| Crystal | Space group | System | Functional | Remark | Result |
|---|---|---|---|---|---|
| rutile titanium(IV) oxide | - | interstitial Ag | HSE | a lower state may be missing; a charge may not be stable; the guest may have taken a host atom's site; this method missed its lab check on levels | ZPL of the conduction-band-to-defect transition (initial charge state +2) 1.98 eV; E_rel (e⁻ capture at q = +2) 0.92 eV; mean phonon energy ħω for electron capture at q = +2 66 meV; lower-bound Huang-Rhys factor for capture of an electron by the defect with charge +2 13.9; classical barrier for nonradiative electron capture in the +2 charge state 0.31 eV; photoluminescence peak energy for radiative recombination of a conduction-band electron with the defect in charge state +2 1.06 eV |
| dangling bond on a silicon atom with two Si and one O nearest neighbors, in the vicinity of the HfO2/Si(001) interface | - | 0.6 Å into the Si from interface 2, the lower (001) face of Si against HfO2, total charge 0, reaction: Si-H + H′2 → Si-H′ + HH′ | r²SCAN | one path at one site in one model; the products have a lower arrangement; the same calculation in HSE06 missed its lab check | reverse reaction barrier 1.34 eV |
| Ru(acac)3 adsorbed on Ru/Si-terminated CsCl-type RuSi(110) | - | acac: acetylacetonate | rev-vdW-DF2 | - | change in zero-point energy upon adsorption 0 eV; net charge of the adsorbed species by Bader analysis -0.86 e; adsorption-induced work function change at a coverage of one adsorbate per 1.7 nm² -1.38 eV; highest-frequency harmonic mode of the adsorbate 3110 cm⁻¹ |
| LuNiAl4 | Cmcm | crystal structure from r2SCAN, cell edges a, c, b in order of increasing length | LAK + Boltzmann transport with a constant relaxation time | the same calculation in r2SCAN missed its lab check on Hall coefficients for a constant mean free path; so anisotropic that a polycrystal's value can lie far from the mean | initial slope dρ_H/dB of the ordinary Hall resistivity for B ∥ a at 295 K (negative if electron-like) 1.41 ×10⁻¹⁰ m³/C; ordinary R_H at 295 K (H ∥ b, low-field limit, negative if electron-like) 1.16 ×10⁻¹⁰ m³/C; R_H (ordinary, B → 0, B ∥ c, T = 295 K, negative if electron-like) 0.685 ×10⁻¹⁰ m³/C; ordinary Hall effect (OHE) coefficient averaged over orientations at 295 K (weak field, negative for electrons) 1.08 ×10⁻¹⁰ m³/C |
| clean (111) surface of copper | - | reaction C4H9S* + H2 → BuSH + H* at a full inhibitor layer of butanethiol (bound by BuSH → C4H9S* + ½ H2; 6.1 per nm²), 1.48 nm² surface unit cell, gas-phase pressure of 10 Pa | transition-state theory on rev-vdW-DF2//r2SCAN+rVV10 | r2SCAN+rVV10 missed its lab check on layers' densities and losses; a higher saddle may lie on the way | log10 of net reaction events per site per second at 150 °C, disregarding competing reactions -10.4; log10 of net reaction events per site per second at 250 °C, disregarding competing reactions -7.8; log10 of net reaction events per site per second at 350 °C, disregarding competing reactions -6.0; log10 of net reaction events per site per second at 450 °C, disregarding competing reactions -4.8 |
| isolated system of one neutral argon atom and one neutral krypton atom | - | lowest electronic state found, classical scattering, repulsive part of the potential, Kr projectile on a stationary Ar target, lab-frame energy | scalar-relativistic r2SCAN | this method missed its lab check on noble gases' repulsion below 80 eV | elastic stopping cross section at 310 eV 601 eV Å²; elastic stopping cross section at 929 eV 1010 eV Å²; elastic stopping cross section at 3098 eV 1590 eV Å²; elastic stopping cross section at 9293 eV 2280 eV Å² |
| LaF3 (0001) | - | reaction La(hfac)* + F* + Hhfac(g) → La(hfac)2* + HF(g) at a top La atom (originally bonded to 9 F), 1.33 nm² slab cell | rev-vdW-DF2//r2SCAN+rVV10 | not checked against measurements; a state may be metastable | ΔE of ligand uptake 0.04 eV |
| RhSi thermal ALD with sequential Rh(CH2CHCH2)(CO)2 and SiH2I2 pulses on Si-terminated RhSi(011) (MnP-type cell with b < a < c) | - | doses: 10 Pa for 2 s then 100 Pa for 10 s, with 5 s purges | a mean-field microkinetic model on rev-vdW-DF2 (worse than guessing on published processes) | this model missed its lab check; growth from the precursor alone may be false; the model has no sink for the precursor's carbon, so any that stays limits growth; by-products leave only because the model's crowding weakens their binding; self-limited growth; the amount may depend on the film's assumed reach | net Rh deposition per ALD cycle at 300 °C 12 atoms/nm²; net Si deposition per ALD cycle at 300 °C 16 atoms/nm² |
| titanium diboride (TiB2) | P6/mmm | W interstitial migration | r²SCAN | - | Bader atomic charge of tungsten in the transition-state configuration 0.17 e; W magnetic moment at the saddle point 0.0 Bohr magnetons; V_rel (saddle point) 26.7 Å^3; minimum W-B distance at the transition state 2.05 angstrom; minimum W-Ti distance at the transition state 2.18 angstrom |
| 4H-SiC | P63mc | Cl on C's site, on the hexagonal site of C, net spin 1 μB at charge 0 and 0 μB at charge -1 | HISS | this method missed its lab check | acceptor level (0/1−) above E_v 3.21 eV; acceptor level (0/1−) below E_c 0.47 eV |
| a-InGaZnO4 (low density, 5.24 g/cc) | - | O atom (bonded to 1 Ga and 2 Zn; 3.90 Å from the defect) at an O vacancy (charge +2; the missing O was bonded to 1 In and 3 Zn; nearest metals In at 2.2 Å, Zn at 2.3 Å, Zn at 2.4 Å, Zn at 2.5 Å and Ga at 3.6 Å) | r²SCAN | such values missed their lab check; a learned potential made the glass; includes a lasting rearrangement of the glass | ¹⁷O quadrupolar coupling constant C_Q 4.43 MHz; asymmetry parameter of the nuclear quadrupole interaction 0.53 |
| gas-phase reaction InH2(NCO) → InH2 + NCO | - | - | PBE0-D3(BJ) | - | reactant In-N distance to the leaving group 2.048 angstrom; total Wiberg-Mayer bond order to the dissociating ligand 0.73; relaxed force constant of the cleaved bond, before cleavage 225 N/m; sum of Bader atomic charges over the leaving ligand in the reactant -0.69 e; electronic dissociation energy with fragments kept at their geometries in the reactant 411 kJ mol⁻¹ |